First-principles data

Calculations on Ti2CSi (space group R-3m) (at 2 GPa) with PBE yield a unit cell dimension a of 3.043 Å, a cell parameter along the c axis of 19.39 Å, a density of 4.352 g/cm³ and an average distance from each atom to its closest neighbor of 2.260 Å.
With MACE-MPA-0 (machine-learned potential), we obtain for Hf3Zr2N5 (space group R-3m) (-1% biaxial strain in the (0001) plane) a strain-induced change in total energy of 3.156 meV per atom and a mean in-plane stress σ∥ (positive = tensile) of -4.303 GPa.